a-SiO2 surface terminated by 4.1 Si-CH3 nm⁻², reaction Ru(PhEt)(Et-chd) → Ru(PhEt)* + Et-chd (Ru(PhEt)(Et-chd) = (1-ethyl-1,4-cyclohexadiene)(ethylbenzene)ruthenium), at a gas pressure of 10 Pa, in a 1.45 nm² simulation cell | transition-state theory on rev-vdW-DF2//r²SCAN+rVV10 (remark: this method missed its lab check on sticking probabilities; a lower path may exist; an upper limit; from a constrained structure, not a true saddle; may include the release of crowding strain; one patch of a glass that a learned potential made; the slab may have a lower form; with estimated vibrations) | Arrhenius activation energy of the reaction from the adsorbed state at 250 °C: 2.97 eV | common logarithm of the forward reaction rate coefficient (per second, from the adsorbed state) at 250 °C: -18.1 | lg of the reactive collision probability at the surface at 250 °C: -31.1
pristine (100) surface of TiN, reaction WCl5 → WCl4* + Cl* at a full inhibitor layer of bis(dimethylamino)dimethylsilane (bound by SiMe2(NMe2)2 → SiC4H12N* + C2H6N*; 1.1 per nm²), A = 1.78 nm² per cell | r²SCAN+rVV10 (remark: not checked against measurements; its electronic state is in doubt) | reaction energy from the separated reactants to the adsorbed products: -2.56 eV
pristine Cu(111), reaction C6H5S* + H2 → PhSH + H* at a full inhibitor layer of benzenethiol (bound by PhSH → C6H5S* + ½ H2; 5.4 per nm²), at a gas pressure of 10 Pa, in a 1.48 nm² simulation cell | transition-state theory on optB88-vdW//r²SCAN+rVV10 (remark: r2SCAN+rVV10 missed its lab check on layers' densities and losses; a higher saddle may lie on the way; may be too slow, as its settled product isn't used; the loss may only thin the layer) | lg(r_net / s⁻¹) per site, competing pathways excluded, T = 150 °C: -8.8 | lg(r_net / s⁻¹) per site, competing pathways excluded, T = 250 °C: -6.5 | lg(r_net / s⁻¹) per site, competing pathways excluded, T = 350 °C: -4.9 | lg(r_net / s⁻¹) per site, competing pathways excluded, T = 450 °C: -3.8
pristine W(110), reaction Hf(NEtMe)4 → C12H31HfN4* + H* (by C-H scission; Hf(NEtMe)4 = tetrakis(ethylmethylamido)hafnium) at a full inhibitor layer of butanethiol (bound by BuSH → C4H9S* + ½ H2; 6.1 per nm²), less one molecule per cell,, at a gas pressure of 10 Pa, in a 1.48 nm² simulation cell | transition-state theory on rev-vdW-DF2//r²SCAN+rVV10 (remark: not checked against measurements; a higher saddle may lie on the way; assumes that the H is carried off; the reference layer relaxed to a lower form; with estimated vibrations) | lg(r_net / s⁻¹) per site, competing pathways excluded, T = 150 °C: -29.9 | lg(r_net / s⁻¹) per site, competing pathways excluded, T = 250 °C: -25.6 | lg(r_net / s⁻¹) per site, competing pathways excluded, T = 350 °C: -22.6
pristine Ru(0001), reaction Ru(tmm)(CO)3 → C7H5O3Ru* + H* (by C-H scission; Ru(tmm)(CO)3 = tricarbonyl(trimethylenemethane)ruthenium) at a full inhibitor layer of FC6H4NH2 (bound by FC6H4NH2 → C6H5NF* + ½ H2; 2.5 per nm²), at a gas pressure of 10 Pa, in a 1.57 nm² simulation cell | transition-state theory on r²SCAN+rVV10 (remark: not checked against measurements; from a constrained structure, not a true saddle; the top may be a constrained point on the way into the layer; with estimated vibrations) | Arrhenius activation energy of the reaction from the adsorbed state at 250 °C: 1.42 eV | log10 of the prefactor of the reaction from the adsorbed state in s⁻¹ at 250 °C: 12.5 | common logarithm of the forward reaction rate coefficient (per second, from the adsorbed state) at 250 °C: -1.2 | log k_b (base 10, backward reaction, s⁻¹) at 250 °C: 5.8 | lg of the reactive collision probability at the surface at 250 °C: -13.0
a-MoO3 surface (4.1 OH nm⁻²) representing the native oxide of molybdenum, reaction [C2H3O2]* + MoO2Cl2 → Cl* + [C2H3O2]MoO2Cl* at a full inhibitor layer of acetic acid (bound by AcOH + OH* → C2H3O2* + H2O; 4.1 per nm²), less one molecule per cell,, A = 1.46 nm² per cell | ωB97M-V//r²SCAN+rVV10 (remark: not checked against measurements; a structure isn't fully relaxed; from a constrained structure, not a true saddle; one patch of a glass that a learned potential made; the reference layer relaxed to a lower form) | saddle-point energy relative to the isolated reactants: -0.11 eV | ΔE‡ (from the adsorbed state): 0.54 eV
amorphous HfO2 surface with an OH density of 6.7 nm⁻², reaction C2H5* + H2O → C2H6O + H* at a full inhibitor layer of iodoethane (bound by EtI → C2H5* + I*; 1.7 per nm²), at a gas pressure of 10 Pa, in a 1.19 nm² simulation cell | transition-state theory on ωB97M-V//r²SCAN+rVV10 (remark: r2SCAN+rVV10 missed its lab check on layers' densities and losses; one patch of a glass that a learned potential made; other bonds change too) | Arrhenius desorption energy E_des of the gaseous product, T = 250 °C: 0.98 eV | log10 of the desorption rate constant of the gaseous product in s⁻¹ at 250 °C: 8.0
wurtzite CoO(0001) with 5.7 bridging OH per nm² (a model of cobalt's native oxide), MoO2Cl2 adsorbed on a full inhibitor layer of aniline (bound by aniline + OH* → C6H6N* + H2O; 3.6 per nm²), less one molecule per cell,, 1.40 nm² cell | transition-state theory on HSE06-D3(BJ)//r²SCAN+rVV10 (remark: not checked against measurements; with estimated vibrations) | molecular desorption activation energy from the local Arrhenius slope at 400 °C: 2.09 eV | base-10 logarithm of the rate constant for desorption of the intact molecule in s⁻¹ at 250 °C: -2.5 | base-10 logarithm of the rate constant for desorption of the intact molecule in s⁻¹ at 400 °C: 2.1 | base-10 logarithm of the rate constant for desorption of the intact molecule in s⁻¹ at 550 °C: 4.9
Mo(110), with half a layer of O in threefold hollows (2×1), reaction MoF6 → MoF5* + F*, 1.12 nm² cell | r²SCAN+rVV10 (remark: this method missed its lab check on barriers; from a constrained structure, not a true saddle; its electronic state is in doubt) | saddle-point energy relative to the isolated reactants: -1.64 eV